Sr2NiRh4As3 in P-4m2 was studied in r²SCAN, where its calculated bandgap energy equals 0.00 eV.